Simulation summary

Calculations on a neutral Va_Co center in Rh₂CoAl₃ intermetallic (space group P4/mmm) (24-atom supercell) with DFT-r2SCAN yield a density of states within about 0.4 eV of the Fermi level of 0.273 states/eV per atom, a spin polarisation near the Fermi level of 7.02 %, a net spin moment of the cell of 1.506 μB and a largest spin moment on one atom of 0.832 μB.